{"formula": "ZrNbF6", "sg": "Fm-3m", "case": "-1% (111) biaxial strain", "xc": "SevenNet-l3i5 (machine-learned potential)", "volume [Å^3/atom]": 19.0}
{"formula": "InGaAlN3", "sg": "Imm2", "case": "+1.2% (001) biaxial strain", "xc": "GGA-PBE", "volume [Å^3/atom]": 12.9}
{"formula": "GaIn2N3", "sg": "P3m1", "xc": "MACE-MPA-0 (machine-learned potential)", "volume [Å^3/atom]": 14.7}
{"formula": "Ge3Si3N8", "sg": "R3", "xc": "PBE+D3", "volume [Å^3/atom]": 10.6}
{"formula": "ordered Si0.5Sn0.5", "sg": "P3m1", "xc": "GFN1-xTB (tight binding)", "volume [Å^3/atom]": 27.0}
{"formula": "TaCo2Al", "sg": "P4/mmm", "xc": "PW91", "volume [Å^3/atom]": 13.2}
{"formula": "Cd2Si2P3I3", "sg": "Cm", "case": "at 1 GPa", "xc": "LDA", "volume [Å^3/atom]": 23.0}
{"formula": "Li2TaNbO6", "sg": "Cm", "xc": "GGA-PBE", "volume [Å^3/atom]": 12.6}